First-principles data

fifth transition state in the aqueous cleavage of the In-P bond of In(OH)2(H2O)-PH2 (a cluster model of InP) by acetic acid, 3 further explicit waters, etchant at 1 mol/L, a path on which the metal first binds the new group; at this point: In-P breaks by ωB97M-V/SMD//B3LYP-D4 → In-P Wiberg bond order (bond to the leaving group) 0.09, intrinsic atomic orbital charge on the central In 1.56 e, intrinsic atomic orbital charge on the leaving P 0.07 e